DFT results

crystal, system, functional, smallest interatomic distance between non-bonded adsorbate N and surface F atoms [Å]
"atomic N adsorbed on fluorinated α-Al2O3(0001), with 15.3 bridging F per nm²", at an adsorbate coverage of 0.73 per square nanometre, r2SCAN+rVV10, 3.12